formula  symmetry  system  functional  remark  Arrhenius activation energy of the basal-plane mass-transport diffusion coefficient of La (not the tracer coefficient) at 300 °C [eV]  base-10 logarithm of the in-plane (basal) diffusion coefficient of La for net transport rather than tracer motion, in cm²/s, at 100 °C  base-10 logarithm of the in-plane (basal) diffusion coefficient of La for net transport rather than tracer motion, in cm²/s, at 300 °C  base-10 logarithm of the in-plane (basal) diffusion coefficient of La for net transport rather than tracer motion, in cm²/s, at 400 °C
LaSi2  I41/amd  0.2 at.% excess La  PBEsol + transition-state theory with r2SCAN vibrations  the same calculation in r2SCAN missed its lab check on diffusion in compounds; leaves out a mechanism that could be faster; a lower path may exist  3.16  -49.8  -35.0  -30.8